Q: What does HSE12s+SOC give for the (100) ordered GaP0.8Sb0.2 surface [I-4] (film thickness 13.2 Å)?
A: The calculated band-gap energy is 1.65 eV.

Task: estimate the r2SCAN meta-GGA result for TlFeBr4 [Pnna] (remark: not the ground state).
Answer: highest spin moment of any atom 3.854 Bohr magnetons

Task: estimate the N12 result for the (100) surface of BeHgZn3Te5 [Imm2] (8.5 Å film).
Answer: electron affinity 3.45 eV

Q: What does DFT (PBEsol) give for CrRhPt4 [Cm]?
A: The crystal density is 18.14 g cm⁻³, the average nearest-neighbor distance is 2.635 Å, the unit cell dimension a is 10.27 Å, the cell length b is 2.713 Å, the unit-cell edge length c is 6.384 Å and the β (conventional cell) is 105.8 degrees.

Task: estimate the r2SCAN meta-GGA result for sulfur at the selenium position (6-fold site) in BaMnZnSe3 [Cmcm] (1 out of 18) (remark: not the ground state).
Answer: unit cell dimension a 4.122 Å, cell length b 14.04 Å, unit-cell edge length c 10.37 Å, average distance from the impurity site to its closest neighbour 2.309 Å and change in cell volume per atom -0.490 %

Q: What does HSE06 hybrid DFT give for indium at the scandium position in Sc2Zr3N4 [P-3m1] (1 out of 8)?
A: The density of states within about 0.4 eV of the Fermi energy is 0.243 states/eV per atom.

Task: estimate the LDA+U result for ZnGa2S2TeSe [P1] (remark: doubtful: it includes the strain energy of another functional's geometry).
Answer: energy of mixing ΔE_mix (reference states: ZnGa2S2Te2 and ZnGa2S2Se2, both in space group P1) 5.268 meV/atom

Task: estimate the r2SCAN meta-GGA result for BaIrPtS2O4 [C2].
Answer: average distance from O to its 2 nearest neighbors 2.014 Å and average distance from S to its 2 nearest neighbors 2.313 Å

Q: What does r²SCAN+D3(BJ)-ATM give for the (010) Ga5AlP4As2 surface [Cm] (film thickness 11.7 Å) (remark: doubtful: it includes the strain energy of another functional's geometry)?
A: The surface energy γ is 0.91 J m⁻².

Q: What does PBEsol+DMFT give for magnesium at the manganese position (next to 4 Ge and 4 Mn) in inverse Heusler Mn2CoGe [F-43m] (dopant: Mg, 12.5%)?
A: The long-time d-shell moment in the paramagnet (maximum over sites) is 3.030 Bohr magnetons and the largest equal-time local magnetic moment of any d shell is 3.285 Bohr magnetons.

Task: estimate the revPBE0 result for Cu2CdSnTe4 [I-42m].
Answer: calculated occupied-unoccupied gap 1.285 eV

Q: What does PET-OMat-S (machine-learned potential) give for Ti2Ir [I4/mmm] (remark: without LO-TO splitting)?
A: The highest-frequency Γ mode without LO–TO splitting is 352 cm-1.

Q: What does HSE06 hybrid DFT give for LaZn2In [Pmma]?
A: The density of states within about 0.4 eV of the Fermi energy is 0.348 states/eV per atom.

Task: estimate the r2SCAN meta-GGA result for niobium at the titanium position in TiPd6In [P4/mmm] (1 out of 4).
Answer: ΔE_sub 0.58 eV

Task: estimate the HSE06 hybrid DFT result for a neutral barium monovacancy in ordered Ba0.5Sr0.5MgSi [P4mm] (24 atoms/cell).
Answer: density of states within about 0.4 eV of the Fermi energy 0.302 states/eV per atom

Task: estimate the WC result for Ga substituting for Hg in HgGeSe [P3m1] (25% Ga).
Answer: density of states within about 0.4 eV of the Fermi energy 0.298 states/eV per atom

Q: What does r²SCAN+rVV10 give for ordered In0.2Ga0.8P0.8As0.2 [R3m]?
A: The ΔE_f is -0.44 eV atom⁻¹.

Task: estimate the DFT-LDA result for the neutral tellurium self-interstitial in Cu2Te [C2/m] (24 atoms/cell).
Answer: density of states within about 0.4 eV of the Fermi energy 0.289 states/eV per atom

Task: estimate the HSE06 hybrid DFT result for the (010) Ba2SiO2S2 surface [P2_1/m] (film thickness 9.1 Å).
Answer: calculated smallest direct gap 4.304 eV

Q: What does DFT (PBEsol) give for the (100) surface of NbMo4 [I4/m] (7.1 Å film)?
A: The work function is 4.33 eV.

Task: estimate the DD-RSH-CAM result for MgC2 [P4_2/mnm].
Answer: calculated largest spacing between adjacent energy levels near the Fermi level 4.850 eV and calculated occupied-unoccupied gap 4.850 eV

Task: estimate the DFT (PBEsol) result for ordered Sn0.8Ge0.2Te [R-3m].
Answer: G_H 33.31 GPa, Young's modulus (Voigt–Reuss–Hill average) 81.42 GPa, elastic stiffness c11 90.72 GPa, elastic stiffness c12 19.20 GPa, elastic stiffness c13 36.16 GPa and elastic stiffness c33 75.03 GPa

Task: estimate the DFT (PBEsol) result for the (110) La2Si2O7 surface [C2/m] (film thickness 17.0 Å).
Answer: surface energy γ 0.83 J m⁻²

Q: What does DFT (PBEsol) give for neutral antisite aluminum on the cadmium sublattice in aluminate sodalite Cd4Al6O12Te (vs. pure elements, 46 atoms/cell)?
A: The formation enthalpy is -1.24 eV.